Computed values

Calculations on tetragonal titanium diphosphide (space group No. 129) with r²SCAN yield a density of states at the Fermi level of 0.40 per eV per atom. With r²SCAN, we obtain for tetragonal ZnCrN₂ (space group No. 122) a density of states at the Fermi level of 0.10 per eV per atom. Calculations on Y13Sc3 (space group Amm2) with r²SCAN yield a density of states at the Fermi level of 0.86 per eV per atom. Calculations on tetragonal Ca₂Pd₃Ga₄Al (space group No. 115) with r²SCAN yield a density of states at the Fermi level of 0.44 per eV per atom. With r²SCAN, we obtain for tetragonal Y₅Co₂Pt (space group No. 140) a density of states at the Fermi level of 0.80 per eV per atom. Calculations on ScHfAl (space group I4mm) with r²SCAN yield a density of states at the Fermi level of 0.69 per eV per atom. Calculations on monoclinic Zr₄W₂Al₃C₃ (space group No. 15) with r²SCAN yield a density of states at the Fermi level of 0.32 per eV per atom. With r²SCAN, we obtain for orthorhombic MoCoB (space group No. 62) a density of states at the Fermi level of 0.26 per eV per atom. Calculations on InGaSn5 (space group P4/mmm) with r²SCAN yield a density of states at the Fermi level of 0.49 per eV per atom. Calculations on rhombohedral Mg₄PdAg₂ (space group No. 166) with r²SCAN yield a density of states at the Fermi level of 0.36 per eV per atom. Calculations on orthorhombic VMn₂Pd₆ (space group No. 69) with r²SCAN yield a density of states at the Fermi level of 0.35 per eV per atom. Calculations on K2CdSb2 (space group C2/m) with r2SCAN+rVV10 yield a density of states at the Fermi level of 0.054 per eV per atom.